Compound	Case	Method	Remark	Shortest bond from adsorbate Cl to surface Y [Å]	Shortest bond from adsorbate O to surface Y [Å]	Shortest bond from adsorbate Mo to surface O [Å]	Largest Mo-Cl bond length change upon adsorption [Å]	Largest Mo-O bond length change upon adsorption [Å]
MoO$_{2}$Cl$_{2}$ on the unpassivated (111) face of bixbyite-phase Y$_{2}$O$_{3}$	associative (non-dissociative) adsorption at 0.52 nm⁻²	r²SCAN+rVV10	partly dissociated, with a bond stretched by over 18%; at best metastable, as a reacted form is lower in r2SCAN+rVV10	2.77	2.38	1.84	0.422	0.070